DFT results

* single Al vacancy on AuAl(101̄) (P21/m structure, Al/Au termination), ideal cut, lowest-energy termination, cell with β = 92°: RPBE + transition-state theory with r2SCAN vibrations (remark: the same calculation in r2SCAN missed its lab check on pure metals' adatoms; a lower path may exist; a lower form of the defect may exist; may depend on the cell's size; this ideal face wouldn't be stable in equilibrium) log10 of the surface-defect hopping diffusivity in cm²/s at 300 °C, parallel to [010] -5.4, log10(δD_s / cm³ s⁻¹) at 100 °C along [010], stoichiometric crystal -21.9, log10(δD_s / cm³ s⁻¹) at 300 °C along [010], stoichiometric crystal -17.6, log10(δD_s / cm³ s⁻¹) at 400 °C along [010], stoichiometric crystal -16.4
* YAl₃ in P6₃/mmc, hexagonal, Al–vacancy pair on the Y sublattice: PBEsol + transition-state theory with r2SCAN vibrations (remark: the same calculation in r2SCAN missed its lab check on diffusion in compounds) log10(D_defect,c / cm² s⁻¹) at 300 °C -24.8
* Ta(ads) on the CuAl₂-type Ta₂Si(110) surface (Si/Ta termination), ideal cut, lowest-energy termination: RPBE + transition-state theory with r2SCAN vibrations (remark: the same calculation in r2SCAN missed its lab check on pure metals' adatoms; its lowest form is Ta on Si's site plus Si adatom; this ideal face wouldn't be stable in equilibrium) log10 of the surface-defect hopping diffusivity in cm²/s at 300 °C, parallel to [001] -19.8, log10(δD_s / cm³ s⁻¹) at 100 °C along [001], stoichiometric crystal -55.6, log10(δD_s / cm³ s⁻¹) at 300 °C along [001], stoichiometric crystal -39.6, log10(δD_s / cm³ s⁻¹) at 400 °C along [001], stoichiometric crystal -35.1
* the Al adatom on Al/Li-terminated L12 Al3Li(111), top atoms shifted to the lowest form found in the cut's own cell: RPBE + transition-state theory with r2SCAN vibrations (remark: the same calculation in r2SCAN missed its lab check on pure metals' adatoms; its lowest form is Al on Li's site plus Li adatom; this form of the face wouldn't be stable in equilibrium) log10 of the defect diffusion coefficient in cm²/s at 300 °C perpendicular to [101̄] -9.6, log10 of the surface mass-transport diffusivity δD (cm³/s) at 100 °C across [101̄], stoichiometric crystal -26.6, log10 of the surface mass-transport diffusivity δD (cm³/s) at 300 °C across [101̄], stoichiometric crystal -20.6, log10 of the surface mass-transport diffusivity δD (cm³/s) at 400 °C across [101̄], stoichiometric crystal -18.9
* Al adatom on the CrB-type ZrAl(001) surface with mixed Al/Zr termination, ideal cut: r2SCAN + transition-state theory with r2SCAN vibrations (remark: this method missed its lab check on pure metals' adatoms; may include the magnetism of the slab's underside; no saddle was resolved above the path's highest minimum; the saddle point is unconfirmed; uses lower magnetic states in which it wasn't relaxed; this ideal face wouldn't be stable in equilibrium) log10 of the surface-defect hopping diffusivity in cm²/s at 300 °C, parallel to [100] -7.3
* Si(ads) on the FeB-type HfSi(110) surface (Hf/Si termination), ideal cut: PBEsol + transition-state theory with r2SCAN vibrations (remark: the same calculation in r2SCAN missed its lab check on pure metals' adatoms; another, rearranged cut of this plane is lower; this ideal face wouldn't be stable in equilibrium) log10 of the defect diffusion coefficient in cm²/s at 300 °C perpendicular to [001] -14.4
* Si vacancy on Si-terminated fluorite CoSi2(311), ideal cut, lowest-energy termination: r2SCAN + transition-state theory with r2SCAN vibrations (remark: this method missed its lab check on pure metals' adatoms; the vibrations may not be converged with the k-points; a lower path may exist; this ideal face wouldn't be stable in equilibrium) log10 of the defect diffusion coefficient in cm²/s at 300 °C perpendicular to [01̄1] -12.8, log10 of the surface mass-transport diffusivity δD (cm³/s) at 100 °C across [01̄1], stoichiometric crystal -32.5, log10 of the surface mass-transport diffusivity δD (cm³/s) at 300 °C across [01̄1], stoichiometric crystal -24.6, log10 of the surface mass-transport diffusivity δD (cm³/s) at 400 °C across [01̄1], stoichiometric crystal -22.3
* adatom of copper on the C2/m-phase CuAl(001) surface terminated by both Al and Cu atoms, ideal cut, lowest-energy termination, cell with β = 125°: RPBE + transition-state theory with r2SCAN vibrations (remark: the same calculation in r2SCAN missed its lab check on pure metals' adatoms) log10 of the defect diffusion coefficient in cm²/s at 300 °C perpendicular to [01̄0] -9.4, log10 of the surface mass-transport diffusivity δD (cm³/s) at 100 °C across [01̄0], stoichiometric crystal -31.5, log10 of the surface mass-transport diffusivity δD (cm³/s) at 300 °C across [01̄0], stoichiometric crystal -23.7, log10 of the surface mass-transport diffusivity δD (cm³/s) at 400 °C across [01̄0], stoichiometric crystal -21.5
* Cu adatom on the (100) surface of fcc Cu, ideal cut: PBEsol + transition-state theory with r2SCAN vibrations (remark: the same calculation in r2SCAN missed its lab check) log10[D_defect (cm²/s)] at T = 300 °C -7.7, log10 of the surface diffusivity δD_s in cm³/s at 100 °C -27.6, log10 of the surface diffusivity δD_s in cm³/s at 300 °C -21.3, log10 of the surface diffusivity δD_s in cm³/s at 400 °C -19.6
* RhSi (rhodium silicide) in Pnma, orthorhombic, Si vacancy defect: RPBE + transition-state theory with r2SCAN vibrations (remark: the same calculation in r2SCAN missed its lab check on diffusion in compounds) log₁₀ of the defect's own diffusivity parallel to b (cm²/s, not multiplied by defect concentration) at 300 °C -9.6
* AlHf in Cmcm, orthorhombic, paired Hf and Al vacancies: r2SCAN + transition-state theory with r2SCAN vibrations (remark: this method missed its lab check on diffusion in compounds; a lower path may exist) log₁₀ of the defect's own diffusivity parallel to b (cm²/s, not multiplied by defect concentration) at 300 °C -22.2
* CaSi in Cmcm, interstitial Ca: PBEsol + transition-state theory with r2SCAN vibrations (remark: the same calculation in r2SCAN missed its lab check on diffusion in compounds; a lower path may exist) log₁₀ of the defect's own diffusivity parallel to b (cm²/s, not multiplied by defect concentration) at 300 °C -13.5
* atomic Al adsorbed on the Al-terminated (001) surface of Al₃Hf (Strukturbericht D0_22), top atoms shifted to the lowest form found in the cut's own cell: RPBE + transition-state theory with r2SCAN vibrations (remark: the same calculation in r2SCAN missed its lab check on pure metals' adatoms) log10[D_defect (cm²/s)] at T = 300 °C -8.9, base-10 logarithm of the surface mass-transport coefficient δD in cm³ s⁻¹ at 100 °C, stoichiometric material -23.0, base-10 logarithm of the surface mass-transport coefficient δD in cm³ s⁻¹ at 300 °C, stoichiometric material -18.5, base-10 logarithm of the surface mass-transport coefficient δD in cm³ s⁻¹ at 400 °C, stoichiometric material -17.3
* NiSi (nickel monosilicide) in Pnma, orthorhombic, Ni self-interstitial: RPBE + transition-state theory with r2SCAN vibrations (remark: the same calculation in r2SCAN missed its lab check on diffusion in compounds) log10(D_defect,c / cm² s⁻¹) at 300 °C -16.4
* TiSi₂ (titanium disilicide) in Fddd, orthorhombic, Si vacancy defect, with a the shortest axis and c the longest: r2SCAN + transition-state theory with r2SCAN vibrations (remark: this method missed its lab check on diffusion in compounds) log10(D_defect,a / cm² s⁻¹) at 300 °C -5.9
* YSi (yttrium monosilicide) in Cmcm, orthorhombic, Y vacancy defect: RPBE + transition-state theory with r2SCAN vibrations (remark: the same calculation in r2SCAN missed its lab check on diffusion in compounds) log10(D_defect,c / cm² s⁻¹) at 300 °C -19.4